the cubic SbNa3(110) surface [No. 225] (thickness t = 8.0 Å) was studied in r²SCAN, where its average nearest-neighbor distance equals 3.081 Å, its z_max − z_min of the slab's atomic positions equals 5.778 Å and its shortest nearest-neighbor distance equals 3.010 Å.

Within r2SCAN+D3(BJ), an isolated sheet of ordered In0.75Ga0.25Te [No. 6] (2 layers thick) (remark: doubtful) is found to have an ionization potential of 5.3 eV.

Within HSE03, Ba2TiRuO6 [No. 123] is found to have a largest local spin magnetic moment μ_spin of 1.222 μ_B.

A (010)-oriented surface of TiO2 (titanium dioxide) [No. 62] (thickness t = 9.2 Å) was studied in DFT-LDA, where its ionization potential equals 7.6 eV. When TiO2 (phase not stated) is measured, the ionisation energy is 7.3 eV.

Within GGA-PBE, the B27 titanium monosilicide(001) surface (thickness t = 7.5 Å) is found to have a specific surface energy of 2.4 J m⁻².

NaCl-type rubidium hydride was studied in GGA-PBEsol, where its length of lattice vector a equals 5.927 Å, its ρ equals 2.759 g/cm3, its average nearest-neighbor distance equals 2.963 Å and its avg. distance from Rb to its 6 NNs equals 2.963 Å. In experiments on it, a = 6.04 Å (NaCl type (B1)) and the density is 2.6 g/cm³ (cubic, 298 K).

Sb_Se in ordered HgTe0.75Se0.25 [No. 215] (substituted fraction x = 1/4) was studied in rSCAN (remark: doubtful: it includes the strain energy of another functional's geometry), where its substitution energy equals 0.9 eV.

A (100) film of VO2 (about 9 Å thick) was studied in AM05, where its average DOS within approximately ±0.2 eV of the Fermi level equals 0.429 states/eV per atom, its electron spin polarization in an energy window around E_F equals 89.96 % and its largest local spin magnetic moment μ_spin equals 1.333 μ_B.

Within PET-OMat-S (machine-learned potential), the (100) surface of Ti4CN [I-4m2] (6.2 Å film) is found to have a specific surface energy of 1.8 J m⁻².

the wurtzite aluminum antimonide(11-20) surface (thickness t = 8.7 Å) was studied in rSCAN, where its calculated electronic band gap equals 1.6 eV. In the lab, bulk AlSb (zincblende, F-43m) shows a band gap of 1.65 eV.

In_Ge in WGeSi [No. 107] (substituted fraction x = 1/9) was studied in GGA-PBEsol, where its substitution energy equals 1.4 eV.

Within SCAN, the (001) surface of Ga2Ge2O7 [C2/c] (4.6 Å film) is found to have a calculated smallest valence-to-conduction band gap at the same k-point of 3.163 eV.